Simulation summary

r²SCAN run on Ac2VAlO6 in Fm-3m, Pb substituting for Al, 1 in 4 (remark: doubtful: the run may have ended in a false, metastable or unconverged electronic or spin state) finished: electronic density of states near the Fermi level (within about 0.4 eV) = 0.314 states/eV per atom, degree of spin polarisation around EF = 99.78 %
GGA-PBEsol run on monoclinic Y₆Bi₃TeSe₂ in C2/m (remark: without LO-TO splitting) finished: highest Γ-point phonon frequency = 183 cm^-1